Calculated properties

When Sb on Al's site in α-Al2O3 (R-3c) (charge -3, spin 1/2, about C1 symmetry, nucleus: O with 3 Al at 1.78 to 1.86 Å and 1 Sb at 2.34 Å, 2.34 Å from the atom with the most spin) is calculated with PBEsol on HSE06 geometries (remark: this charge is never the stable one), the ¹⁷O Fermi contact term is -108 MHz, the electron–nuclear dipolar coupling constant T for ¹⁷O (A∥ = A_iso + 2T) is -15.7 MHz, the ¹⁷O nuclear quadrupole coupling e²Qq/h is 3.25 MHz and the spin density integrated over the atom's Voronoi cell is 0.111 electrons. When a surface Cu atom (bonded to 9 Cu, and to Si of the adsorbate; level with the adsorbate-free surface's top heavy atom; one of 3 alike) beside reacted SiCl2 (split into ClSi (on Cu) and Cl (on Cu)) on bare Cu(111) (coverage 1.14 per nm²) is calculated with RPBE ΔSCF on r2SCAN+rVV10 geometries (remark: its lab check passed, but had no case like this; other products may be lower), the Cu 2p3/2 core-level binding energy (CLBE, Fermi-level reference, aligned to one measured peak) is 933.08 eV and the Cu 2p3/2 CLS relative to the substrate component is 0.27 eV. We ran PBE0-D3(BJ)/SMD//B3LYP-D4 with no outer waters on the aqueous equilibrium [Cu(H2O)6]²⁺ + CH5N ⇌ [Cu(CH5N)(H2O)5]²⁺ + H2O (ligand, in any protonation state: methylamine) (remark: the same calculation in ωB97M-V/SMD missed its lab check; the method's mean absolute error on like measurements is 8.8 log units) and found that its binding constant expressed as log10 K at 25 °C is 8.1. We ran scalar-relativistic MP2 on the isolated neutral Ar–Mn diatomic system (lowest state found, E(AB) − E(A) − E(B)) (remark: not checked against measurements; less sure, as one determinant describes the pair poorly) and found that its interaction energy at a separation of 0.2 Å is 8616.8 eV. When the gas-phase EI fragmentation GaCl2I + e⁻ → [GaClI]⁺ + Cl + 2e⁻ is calculated with ωB97M-V//ωB97X-D3(BJ) (remark: not checked against measurements), the thermochemical threshold at 0 K is 11.76 eV. We ran ωB97X-D3(BJ) on gaseous CrO2(SiH3)Cl (remark: a species has a lower, rearranged form) and found that its total dipole moment is 2.05 D. We ran PBE0-D3(BJ)//ωB97X-D3(BJ) on the gas-phase EI fragmentation ZrHCl2 + e⁻ → [ZrCl2]⁺ + H + 2e⁻ (remark: not checked against measurements) and found that its thermochemical threshold at 0 K is 10.18 eV. We ran transition-state theory on r2SCAN+rVV10 on the reaction N-H* + Hf(NMe2)4 → N-Hf(NMe2)3* + HNMe2 (Hf(NMe2)4 = tetrakis(dimethylamido)hafnium) at a full inhibitor layer of HCOOH (bound by HCOOH + NH2* → CHO2* + NH3; 4.3 per nm²), less one molecule per cell, on amorphous Si3N4 with 4.3 NH2 and 4.3 NH per nm² (1.16 nm² cell, gas at 10 Pa) (remark: not checked against measurements; an unconfirmed saddle; its edge-sharing tetrahedra may be unusually reactive; one patch of a glass that a learned potential made; the slab has a lower form; with estimated vibrations) and found that its Arrhenius activation energy of the reaction from the adsorbed state at 250 °C is 0.63 eV, its lg(A/s⁻¹) for the forward reaction of the adsorbed reactant, T = 250 °C is 13.1, its log10(k/s⁻¹) from the adsorbed state at 250 °C is 7.1, its base-10 logarithm of the reverse rate coefficient in s⁻¹ at 250 °C is 8.7 and its log10 of the reactive uptake coefficient at 250 °C is -5.3. We ran RPBE//rev-vdW-DF2 on orthorhombic titanium disilicide(113) surface (Fddd, #70) (outer planes as cut: Ti/Ti/Si/Si at depths of 0.0/0.6/0.8/1.4 Å, axes: 4.8 × 8.3 × 8.5 Å) (remark: not checked against measurements) and found that its surface energy (at mid-range chemical potentials) is 2.37 J/m2. We ran HSE06 on a copper interstitial defect in zinc-blende GeSi and found that its r_min(Cu–Si), charge state q = +1 is 2.41 Å. We ran r2SCAN+rVV10 on rescaled rev-vdW-DF2 geometries on outward diffusive transport of N at the mixed Al–Ni termination of NiAl(110) (1.4 × 10¹⁴ N atoms/cm², migration from the most favorable site 2.15–4.3 Å deep to the most favorable one no deeper than 2.15 Å) (remark: not checked against measurements) and found that its zero-point-exclusive overall barrier height is 0.51 eV. When an O atom (bonded to 2 Si at 1.60 to 1.64 Å with an angle of 146°; 3.2 Å from the defect's centre; 0.8 Å into the amorphous SiO2 from the interface) at a Si dangling bond (backed by two Si and one Ge, a model of the Pb1 centre) (charge -1; 0.7 Å into the Si0.75Ge0.25 from the interface) in a stack of SiO2/Si0.75Ge0.25(001) strained to Si is calculated with HSE06 ΔSCF (remark: atoms' shifts narrowly missed their lab check; one small model of the interface; the alloy is an ordered stand-in), the O 1s core-level shift relative to the same atom in the defect-free structure is -0.74 eV. We ran ωB97X-D3(BJ) on gaseous ReOF2⁺ (triplet, cation of: difluorooxorhenium) (remark: a ground state's spin is unsure) and found that its harmonic vibrational wavenumber (mode 1 of 6, in increasing order) is 137 1/cm, its harmonic vibrational wavenumber (mode 2 of 6, in increasing order) is 178 1/cm, its harmonic vibrational wavenumber (mode 3 of 6, in increasing order) is 211 1/cm, its harmonic vibrational wavenumber (mode 4 of 6, in increasing order) is 777 1/cm, its harmonic vibrational wavenumber (mode 5 of 6, in increasing order) is 783 1/cm and its harmonic vibrational wavenumber (mode 6 of 6, in increasing order) is 1166 1/cm. When tetrakis(ethylmethylamido)hafnium adsorbed on a full inhibitor layer of (dimethylamino)trimethylsilane (bound by SiMe3(NMe2) → SiC5H14N* + ½ H2; 1.9 per nm²), less one molecule per cell, on clean Ru(0001) surface (in-plane cell area 1.57 nm²) is calculated with r2SCAN+rVV10 (remark: not checked against measurements; the inhibitors move aside, over an unknown barrier), the molecular ΔE_ads (negative for binding) is -2.83 eV. We ran LAK on r2SCAN geometries on SiGe (F-43m) with C on 3.7% of the Si sites (8.7×10²⁰ cm⁻³) (ordered alloy, periodic array of neutral dopants, at the undoped r2SCAN lattice, no spin-orbit coupling) (remark: not checked against measurements) and found that its CBM-referenced L-valley energy of the dopant-free host is 0.451 eV. When a Si atom (bonded to 3 O at 1.62 to 1.63 Å and 1 Si at 2.40 Å; 1.3 Å from the defect's centre; 2.4 Å into the amorphous SiO2 from the interface) at an O vacancy (charge 0; 1.4 Å into the amorphous SiO2 from the interface) in a stack of SiO2/Si(001) stack is calculated with r2SCAN ΔSCF on HSE06 geometries (remark: atoms' shifts narrowly missed their lab check; one small model of the interface; the frozen core made Si's shifts 12% too large in test molecules; includes this model's interface dipole), the Si 2p binding energy shift with respect to the average in the interior of defect-free silicon is 2.98 eV.